Calculated properties

| Formula | Symmetry | Case | Method | Remark | Result | experiment |
|---|---|---|---|---|---|---|
| tantalum pentoxide | Cmmm | uniaxial [001] strain of -2.4%, laterally clamped | GGA-PBE | - | mean distance to the nearest neighbour 1.931 Å; shortest distance from O to its first shell of neighbours 1.901 Å; longest distance from O to its first shell of neighbours 2.240 Å | - |
| SnSSe | - | freestanding sheet, uniaxial ΔL/L0 = +1.5% along the in-plane direction orthogonal to a shortest lattice vector | rev-vdW-DF2 | - | ionization potential 6.3 eV | - |
| wurtzite aluminum nitride | - | -0.8% uniaxial deformation along [11-20] | GGA-PBEsol | - | lattice constant a 3.113 Å; lattice constant c 4.992 Å; density 3.266 g/cm³; mean distance to the nearest neighbour 1.887 Å; shortest distance from N to its first shell of neighbours 1.887 Å; longest distance from N to its first shell of neighbours 1.903 Å | unstrained AlN (hP4, P63mc): a = 3.11 Å; unstrained AlN (wurtzite, P63mc): density = 3.3 g/cm³ (298 K) |
| Pt3PdGe2Si2 | Pm | -0.75% biaxial strain in the (010) plane | PET-MAD-S 1.6 (machine-learned potential) | - | volume 16 Å³ per atom | - |
| CuScCl4 | P2/m | lattice parameters set to CuInCl4 values | LDA | doubtful | hole mass (harmonic mean over directions) 2.080 m_e | - |
| NbWO5 | Amm2 | - | GGA-PBEsol | - | formation energy -2.4 eV per atom | - |
| CaPbHf2O6 | P4/mmm | - | SevenNet-0 (machine-learned potential) | - | elastic constant C44 61.11 GPa; Poisson's ratio (Hill average) 0.288; longitudinal speed of sound in a polycrystal 5.784 km/s; transverse speed of sound in a polycrystal 3.157 km/s; elastic Debye temperature 434.3 K | - |
| filled skutterudite LaFe4P12 | - | - | r²SCAN | doubtful: it includes the strain energy of another functional's geometry | formation energy -0.6 eV per atom | - |
| TiNbAlC | P-6m2 | - | PET-MAD-S 1.6 (machine-learned potential) | - | lowest optical phonon at the zone centre (negative if imaginary) 94.25 cm⁻¹ | - |
| Be2Ge | Fm-3m | - | MACE-MPA-0 (machine-learned potential) | - | volume 13 Å³ per atom | - |
| LiGa | Fd-3m | - | r²SCAN | - | Poisson's ratio (Hill average) 0.205; longitudinal speed of sound in a polycrystal 4.796 km/s; transverse speed of sound in a polycrystal 2.921 km/s; elastic Debye temperature 390.0 K | - |
| zinc silicon nitride | R3m | (0001) plane strained biaxially by +1.5%, remaining dimensions unchanged | GW (G0W0 from PBE) | - | calculated smallest direct gap 1.560 eV | - |